{"compound": "HfTiGe2", "space_group": "Pmma, no. 51", "system": "[001] axis strained uniaxially by -1.2%", "method": "WC", "mean density of states in a window of roughly ±0.2 eV centred on E_F [states/eV per atom]": 0.487}
{"compound": "Zr5AsPTe4", "space_group": "R3m, no. 160", "method": "PBE+D3(BJ)", "lattice parameter a [Å]": 3.794, "cell length c [Å]": 60.91, "mass per unit volume [g cm⁻³]": 7.038, "mean nearest-neighbour distance [Å]": 2.744, "minimum first-shell coordination distance d_min of Zr [Å]": 2.575, "maximum first-shell Zr–neighbour separation r_max [Å]": 2.959}
{"compound": "Zn3TeO6", "space_group": "R3, no. 146", "method": "MACE-MPA-0 (machine-learned potential)", "bulk elastic modulus [GPa]": 144}
{"compound": "Fe5Co2PdNi2", "space_group": "P4/mmm, no. 123", "system": "under an applied pressure of 6 GPa", "method": "PET-OMat-S (machine-learned potential)", "cell volume per atom [Å³ per atom]": 11.3}
{"compound": "GeSn5N8", "space_group": "R-3m, no. 166", "method": "PET-MAD-S 1.6 (machine-learned potential)", "remark": "without LO-TO splitting", "highest Γ-point phonon frequency [cm⁻¹]": 774}
{"compound": "GeSiO4", "space_group": "I-4m2, no. 119", "method": "DFT-LDA", "remark": "doubtful: it includes the strain energy of another functional's geometry", "ΔH_f [eV per atom]": -2.49}
{"compound": "Ta2Nb2AsP3", "space_group": "Pmm2, no. 25", "system": "[100] axis strained uniaxially by -2.4%", "method": "DFT (PBEsol)", "calculated band gap [eV]": 0.00}
{"compound": "LiTaF3", "space_group": "P6_3/mmc, no. 194", "system": "[1-100] axis strained uniaxially by -1.6%", "method": "DFT (PBEsol)", "calculated band gap [eV]": 0.00}
{"compound": "InAl3Sb4", "space_group": "R3m, no. 160", "method": "DFT-LDA", "mass per unit volume [g cm⁻³]": 4.776, "mean nearest-neighbour distance [Å]": 2.657, "lattice parameter a [Å]": 4.379, "mean bond length between the Al site and its 4 nearest neighbours [Å]": 2.660}
{"compound": "SnSSe", "space_group": "P21/m", "system": "-0.8% biaxial strain in the (100) plane", "method": "MACE-MPA-0+D3(BJ) (machine-learned potential)", "elastic strain energy [meV atom⁻¹]": 1.408, "avg. in-plane stress (+ = tension) [GPa]": -1.212}
{"compound": "SnO", "system": "freestanding sheet", "method": "DFT (PBEsol)", "conduction band minimum below the vacuum level [eV]": 3.01}
{"compound": "PbMgSSe", "space_group": "R3m, no. 160", "method": "rev-vdW-DF2", "ΔH_f [eV per atom]": -0.86}